DFT results

BEEF-vdW gives Fe_Co in tetragonal intermetallic CoNi₃Cu₄ in P4̄m2 (1 in 4) (remark: doubtful: it includes the strain energy of another functional's geometry) an energy of substitution of -0.28 eV.

GGA-PBEsol predicts that As_Se (site 2 of 2) in monoclinic ordered MgSe₀.₅Te₀.₅ in Cm (1 in 12) has an energy of substitution of 2.77 eV.